{"formula": "Ti2TaGe6", "sg": "C222", "xc": "r2SCAN meta-GGA", "N(E) within ~0.2 eV of EF [states/eV per atom]": 0.314}
{"formula": "V3Pd2", "sg": "I4/mmm", "case": "neutral O interstitial, 25-atom cell", "xc": "r2SCAN meta-GGA", "N(E) within ~0.4 eV of EF [states/eV per atom]": 0.818}
{"formula": "WMo₂Ge₃Si₃", "sg": "Cm, monoclinic", "case": "vanadium-on-molybdenum substitution (next to 6 Ge and 4 Si), 1 in 6", "xc": "DFT (PBEsol)", "cell parameter a [Å]": 8.620, "cell length b [Å]": 3.240, "c lattice constant [Å]": 9.729, "average nearest-neighbor distance at the 10-coordinate dopant site [Å]": 2.629, "per-atom volume change ΔV/V0 [%]": -0.485}
{"formula": "(010) BaWN₃ surface", "sg": "C2/m, monoclinic", "case": "5.8 Å film", "xc": "DFT (PBEsol)", "E_vac − E_VBM [eV]": 2.69}